Calculated properties

At the r2SCAN+rVV10 level, C10H9ClO2 [P-1] shows an elastic constant (C24) of -1.5 GPa, an elastic constant (C25) of 3.1 GPa, an elastic constant (C26) of -2.7 GPa, an elastic constant (C34) of -2.1 GPa, an elastic constant (C35) of -1.6 GPa and an elastic constant (C36) of -2.9 GPa. According to GW (G0W0@r2SCAN), MgMnP2O7 [C2] has a calculated least direct gap of 7.32 eV, a calculated band gap with spin-orbit coupling of 7.32 eV, a quasiparticle weight at valence top of 0.80 and a quasiparticle weight at conduction bottom of 0.81.